Mo (space group Im-3m), Ti on Mo's site at the ⟨100⟩ edge dislocation, Burgers vector ⟨100⟩, line along ⟨011⟩, glide plane (011), one defect per 8.9 Å of line; RPBE on PBEsol geometries (remark: the same calculation in r2SCAN missed its lab check in other metals); dislocation binding energy E_b (E_b > 0 means attraction) 0.06 eV
Si (space group Fd-3m), C substituting for Si at an undissociated 60° dislocation, Burgers vector 1/2⟨110⟩, line along ⟨110⟩, glide plane (111), core structure: glide set, with a 5/7 ring and its core atoms paired along the line, one defect per 15.4 Å of line; r²SCAN (remark: this method missed its lab check); defect–dislocation binding energy at E_F = E_V + 0.21 eV, positive for attraction 1.33 eV; defect–dislocation binding energy at E_F = E_V + 0.34 eV, positive for attraction 1.33 eV
GaN (space group P6₃mc), H_i at the threading screw dislocation (b = c), b = [0001], u = [0001], lowest-energy core of those found, linear defect density 1/(10.4 Å); HSE06 on r2SCAN geometries (remark: the same calculation in r2SCAN missed its lab check in Si); defect–dislocation binding energy at E_F = E_V + 1.36 eV, positive for attraction 2.10 eV; defect–dislocation binding energy at E_F = E_V + 3.07 eV, positive for attraction 3.44 eV
SiC (space group P63mc), B on C's site at the C core of the basal 90° Shockley partial, 4H polytype, Burgers vector 1/3⟨1-100⟩, line along ⟨11-20⟩, glide plane (0001), core structure: glide set, with the single-period reconstruction, one defect per 12.3 Å of line; r²SCAN (remark: this method missed its lab check in Si); defect–dislocation binding energy at E_F = E_V + 0.51 eV, positive for attraction 1.70 eV; defect–dislocation binding energy at E_F = E_V + 2.07 eV, positive for attraction 1.11 eV
GaAs (space group F-43m), Cr on Ga's site at the As core of the 30° Shockley partial, Burgers vector 1/6⟨112⟩, line along ⟨110⟩, glide plane (111), core structure: glide set, with its core atoms paired along the line, one defect per 16.0 Å of line; HSE06 on r2SCAN geometries (remark: the same calculation in r2SCAN missed its lab check in Si; includes the potential of a charged line, which depends on the cell); defect–dislocation binding energy at E_F = E_V + 0.12 eV, positive for attraction 0.71 eV; defect–dislocation binding energy at E_F = E_V + 0.93 eV, positive for attraction 1.14 eV